HSE12s run on Ta2CuCS2 (space group P3m1) finished: calculated energy gap = 0.00 eV
r2SCAN run on LiSnAs (space group R-3m), -3% biaxial strain in the (10-10) plane finished: calculated energy gap = 0.00 eV
HSE06 run on CaAl2SnO6 (space group R3) finished: calculated energy gap = 4.37 eV
r2SCAN run on Na4Cu2PSb (space group Amm2) finished: calculated energy gap = 0.79 eV